Calculated properties

compound, space group, functional, mean atomic volume [Å^3/atom]
tetragonal V2Ta2Si4SbP3, I4mm, GGA-PBEsol, 14.7